When intermetallic CoNi$_2$Al$_3$ (10$\bar{1}$0) in P$\bar{3}$m1 (slab thickness = 7.0 Å) is calculated with PBEsol, the E$_{surf}$ is 2.20 J/m2.

We ran r2SCAN on Sc substituting for Ti in TiNbSiGe in Cm (1 in 8) and found that its DOS within ~0.4 eV of E$_F$ is 0.438 states/eV per atom.

When Hg$_2$Mg$_3$S$_4$Se (11$\bar{2}$0) in R3m (slab thickness = 4.1 Å) is calculated with HSE06, the E$_{vac}$ − E$_{CBM}$ is 3.40 eV.

We ran r2SCAN on Bi substituting for Sn in TiSn3S8 in R-3m (1 in 6) (remark: doubtful) and found that its total spin moment m$_s$ of the cell is 0.421 μ_B and its largest on-site spin moment is 0.049 μ_B.

When body-centered tetragonal In (100) (slab thickness = 11.5 Å) is calculated with PBEsol, the E$_{surf}$ is 0.58 J/m2. As measured, In (I4/mmm) has a mean surface energy of 0.63 J/m² (generally measured just below melting point).

When a nanosheet of Cu$_2$Bi$_2$Al$_2$S$_3$Cl$_8$ in P6$_3$/m (1L) is calculated with PBE+D3(BJ), the nearest-neighbor distance averaged over all atoms is 2.234 Å, the thickness between the outermost atoms is 12.39 Å and the unit-cell parameter a is 6.516 Å.

We ran r2SCAN on substitutional B on the N site (B$_\text{N}$) in CaN$_2$ (calcium nitride) in I4/mmm (site fraction 1/16) and found that its unit-cell parameter a is 3.608 Å, its c is 6.019 Å, its average nearest-neighbor distance at the doped site is 1.293 Å and its volume change per atom is 2.568 %.

When a (100)-oriented surface of CdMnS$_2$ (cadmium manganese sulfide) in Pmn2$_1$ (slab thickness = 6.1 Å) is calculated with PBEsol, the ionisation energy is 4.91 eV.

When N substituting for O (site 3 of 3) in GeSi3O8 in Cmmm (12.5% N) is calculated with PBE, the total spin moment m$_s$ of the cell is 1 μ_B.

We ran revPBE on Si (001) in C2/m (H-passivated thin film, t = 14.1 Å) and found that its E$_{vac}$ − E$_{CBM}$ is 3.92 eV.

When CuGaI$_2$Br$_2$ in C2/m is calculated with PBE+D3(BJ), the V/N is 27.6 Å3/atom.

When Mg$_5$ZnCdSe$_7$ (magnesium zinc cadmium selenide) in Imm2 is calculated with LDA, the ΔH$_f$ is -0.98 eV atom⁻¹.